Calculations on Mg on Si's site at the perfect screw dislocation in silicon (Fd-3m) (Burgers vector 1/2⟨110⟩, line along ⟨110⟩, core structure: glide set, reconstructed with a double period, one defect per 15.4 Å of line) with r2SCAN meta-GGA yield a distance from Mg to its nearest atom (at the core, charge 0) of 2.52 Å, a Löwdin charge of Mg (at the core, charge 0) of 1.41 e, a distance of its best site from the core's centre (charge 0) of 3.8 Å and an excess Voronoi volume of its best site in the clean core (charge 0) of 1.9 %.

With DFT (PBEsol), we obtain for Mg on Au's site at the 1/2⟨110⟩ 60° dislocation in gold (Fm-3m) (b = 1/2⟨110⟩, line direction ⟨110⟩, slip plane (111), defect spacing of 8.7 Å along the line) a distance from Mg to its nearest atom (at the core) of 2.80 Å, a Löwdin charge of Mg (at the core) of 1.04 e, a distance of its best site from the core's centre of 2.9 Å and an excess Voronoi volume of its best site in the clean core of 3.0 %.